DFT results

We ran PBE+U on FeI2O6 [P2_1] and found that its total magnetic moment per atom is 0.00 μ_B/atom.
We ran r²SCAN on ScBi2FeO6 [R3] (-1% biaxial strain in the (0001) plane) (remark: not the ground state) and found that its total magnetic moment per atom is 0.50 μ_B/atom.